First-principles data

1. Cu(111) in contact with La₂O₃(0001): r²SCAN+rVV10 interface spacing 2.00 Å
2. Ag(111) in contact with NaCl(001): r²SCAN+rVV10 interface spacing 3.12 Å
3. Rh(001) in contact with rutile-type GeO₂(100): r²SCAN+rVV10 interface spacing 1.56 Å
4. Pd(001) in contact with YF₃(010): r²SCAN+rVV10 interface spacing 2.22 Å
5. Pt(001) in contact with LaOBr(001): r²SCAN+rVV10 interface spacing 2.53 Å
6. CuAu(101) on Sb2O3(100) (valentinite structure): r²SCAN+rVV10 interface spacing 2.30 Å
7. Fe(110) in contact with Y₂O₃(110): r²SCAN+rVV10 interface spacing 2.05 Å
8. Nb(110) in contact with Y₂O₃(110): r²SCAN+rVV10 interface spacing 2.31 Å
9. Ag(111) on ZrO2(110) (polar orthorhombic hafnia structure): r²SCAN+rVV10 interface spacing 2.33 Å
10. NiAl(110) in contact with BaF₂(110): r²SCAN+rVV10 interface spacing 2.13 Å
11. Rh(111) on TiO2(101) (anatase structure): r²SCAN+rVV10 interface spacing 1.87 Å
12. CoAl(110) in contact with YF₃(111): r²SCAN+rVV10 interface spacing 1.93 Å
13. Cr(110) in contact with Hf-ended SrHfO₃(010): r²SCAN+rVV10 interface spacing 1.62 Å
14. Co(0001) in contact with LiCl(001): r²SCAN+rVV10 interface spacing 2.71 Å
15. Ni(001) in contact with baddeleyite-type HfO₂(−111): r²SCAN+rVV10 interface spacing 1.38 Å
16. Pd(001) on Ga2O3(0001) (corundum structure): r²SCAN+rVV10 interface spacing 1.96 Å